DFT results

1. Sr2V0.875Sn0.125O4 [I4/mmm], random alloy: r²SCAN+U mean first-shell distance R for V–O pairs 1.94 Å, mean first-shell distance R for Sn–O pairs 2.03 Å
2. C$_{30}$H$_{28}$CuN$_{8}$O$_{6}$S$_{2}$ [P$\bar{1}$, #2], (010) surface, S termination above H, from the bulk band edges: HSE06 electron affinity 3.87 eV
3. CrMgO$_{4}$ [Cmcm, #63], (112) surface, O termination above O, O and CrO, from the bulk band edges: r2SCAN E$_{vac}$ − E$_{VBM}$ 8.39 eV
4. half-Heusler BiPdY [F$\bar{4}$3m, #216], (111) surface, Bi termination above Pd and, on the other side, Y termination above Pd: r2SCAN mean surface energy γ 1.43 J/m², average isotropic surface stress (positive = tensile) 0.8 N/m
5. Ca$_{0.5}$Sr$_{0.5}$Ta$_{2}$O$_{6}$ [Pnma, #62], chemically disordered alloy: r2SCAN heat of mixing 4.8 meV atom⁻¹, regular-solution interaction parameter 0.173 eV per shared site, crystallographic density D$_{x}$ 7.52 g/cm^3, V/V$_{Vegard}$ − 1 0.1 %
6. SnCdF$_{6}$ [R$\bar{3}$, #148], F monovacancy (V$_\text{F}$), growth conditions most conducive to defect formation: r²SCAN with HSE06 band edges formation energy at the VBM for charge state +1 -3.23 eV, formation energy at the VBM for charge state 0 1.71 eV, formation energy at the VBM for charge state -1 6.41 eV
7. scheelite LuNbO4 [I41/a], (101) surface, ending in O over Lu, from the bulk band edges: r2SCAN electron affinity 1.79 eV
8. SnCoCa [P4/nmm, #129]: r²SCAN+rVV10 computed E$_{g}$^SOC 0.00 eV
9. NiCo$_{2}$ [Cmcm, #63], (110) surface, CoNi termination above 2 Co: r2SCAN magnetization integrated within the sphere around each topmost Ni atom 0.92 Bohr magnetons, magnetization integrated within the sphere around each topmost Co atom 2.13 Bohr magnetons
10. GaP [F-43m], Mg migration by the interstitial mechanism, zinc-blende, charge +2: HSE06 3D migration energy barrier E$_{m}$ 1.05 eV
11. monoclinic Sr₂ZnBiP [No. 11], H in an interstitial position (Hᵢ), at the allowed chemical potentials that minimize its formation energy: r²SCAN+rVV10 with HSE06 band edges formation energy with the Fermi level at midgap 0.56 eV
12. GaNb$_{5}$Sb$_{2}$ [I4/mcm, #140], (110) surface, Nb$_{2}$Sb$_{2}$ termination above 2 Nb: r2SCAN work function 4.08 eV